Computed values

formula & space group & system & theory & calculated band gap [eV] \\
\hline
WGeAs & C2/m & (100) surface, 12.0 Å film & LDA & 0.00 \\
BiSb3TeS5 & Pm & - & CAM-B3LYP & 3.24 \\